Computed values

A Hf atom (bonded to 4 N, and to O of the surface) of intact adsorbed Hf(NMe2)4 on amorphous InGaZnO4 with 6.9 OH per nm² (coverage 0.86 per nm²) was studied in r2SCAN ΔSCF on r2SCAN+rVV10 geometries (remark: not checked against measurements; one small patch, and a learned potential made the glass; the surface is metastable, as it has a lower form; less sure for a transition metal in a compound), where its ΔBE(Hf 4f7/2) vs. Hf bound to 4 N in Hf(NMe2)4(g) equals 0.04 eV, its initial-state part of the Hf 4f7/2 shift (relative to Hf bonded to 4 N in gaseous Hf(NMe2)4) equals 0.91 eV and its final-state (screening) part of the Hf 4f7/2 shift (relative to Hf bonded to 4 N in gaseous Hf(NMe2)4) equals -0.87 eV.